First-principles data

| Compound | Symmetry | System | Functional | Magnetic moment [μB per atom] |
|---|---|---|---|---|
| MoCo2Pt | No. 139 | at 7.5 GPa | DFT-PBEsol | 0.0 |
| TiVO4 | No. 119 | +1.5% biaxial strain in the (001) plane | DFT-HSE06 | 0.2 |
| Fe3CoMn2 | No. 12 | +0.8% biaxial strain in the (001) plane | HSEsol | 2.9 |
| FeCo15Ni4 | No. 123 | at 7.5 GPa | MS-B86bl | 1.6 |
| IrNi5 | P-62m | at 4 GPa | HSEsol | 0.8 |
| CaScMn2Ge2 | P-3m1 | spins up-up-down | WC | 0.4 |
| BaFeSb2O6 | R3 | - | AK13 | 0.4 |
| IrCu2Ni | No. 139 | -2.4% biaxial strain in the (100) plane | DFT-r2SCAN | 0.3 |
| NbCo4Pt | F-43m | +1.5% biaxial strain in the (001) plane | DFT-r2SCAN | 1.1 |
| Fe2Pd8Co | No. 12 | - | DFT-PBEsol | 1.0 |
| V2Sn2S3Se5 | No. 156 | spins alternating (10-10) planes | DFT (LDA) | 0.0 |
| Ta2MoPd9 | No. 123 | - | MVS | 0.3 |